We ran r2SCAN on a (110) slab of ordered Ga0.75Al0.25P in P-43m and found that its surface energy per unit area is 0.95 J/m^2.
We ran r2SCAN on Mg2Ti3Pt23 in P2/m and found that its shear modulus is 81 GPa and its elastic modulus (E) is 217 GPa.
When Pt4Te7 in P3m1 is calculated with r2SCAN+rVV10, the formation energy is -0.30 eV per atom.
We ran r2SCAN on GdPaO4 in R-3m and found that its atomic volume is 13.3 Å3/atom.
We ran r2SCAN on a (100) slab of AcNi2As2 in P4/nmm (non-spin-polarized) and found that its electron work function is 3.72 eV.
We ran HSE06 on YWSbO6 in P2/c and found that its theoretical smallest direct gap is 4.14 eV.
When Fe3Pd in Fm-3m is calculated with r2SCAN, the maximum on-site magnetic moment is 3.17 μB, the μ_0M is 2.09 T, the magnitude of the spin polarization at the Fermi level is 57 % and the energy of the lowest non-ferromagnetic order relative to the ferromagnetic state is 171 meV per magnetic atom.
We ran HSE06 on green phase Y-211 and found that its theoretical smallest direct gap is 3.78 eV.
We ran r2SCAN+rVV10 on a (21-30) slab of K2Hg in P6_3/mmc and found that its electron work function is 2.24 eV.
We ran HSE06 on Hf3GeSi2O12 in C2/c and found that its theoretical electronic band gap E_g with SOC included is 6.48 eV.
We ran r2SCAN+U+rVV10 on ZnMo2F12 in R-3 and found that its formation energy is -2.61 eV per atom.
When Sc6Nb2C7 in P4332 is calculated with r2SCAN, the magnetic moment per atom is 0.00 μB/atom.